Computed values

[PET-OMAD-S (machine-learned potential)] Al4BP5 [R3m]: GH = 46.26 GPa, Hill Young's modulus EH = 118.5 GPa, elastic constant C11 = 149.6 GPa, elastic constant C12 = 58.68 GPa, elastic constant C13 = 50.72 GPa, elastic constant C33 = 195.6 GPa
[DFT (r2SCAN)] Ba4SiGeS4Se4 [Pm], uniaxial strain ε = -1.5% along [010] (remark: without LO-TO splitting): maximum zone-center phonon frequency (no LO-TO splitting) = 524 1/cm
[PET-OMat-S (machine-learned potential)] SiGe [Pmma]: average volume per atom = 21.9 A^3/atom
[TM] SnAl2MgAs4 [I-42m]: ΔEf = -0.34 eV per atom